| Formula | Case | Theory | Remark | Energy change from the stoichiometric interface (relative to N2 at 0 K, uncorrected) [eV per N removed] |
|---|---|---|---|---|
| wurtzite Al₀.₆₇Sc₀.₃₃N(0001) capacitor with short-circuited Mo(110) electrodes | 8 cation planes thick, ordered alloy with zigzag chains of the rarer cation, bcc Mo strained to fit the film, abrupt single-domain model, with 1/3 N removed for each outermost cation at its top interface, polarized toward the top interface | PBEsol on r2SCAN+rVV10 geometries | not checked against measurements; includes any change in the interface's reconstruction | 2.67 |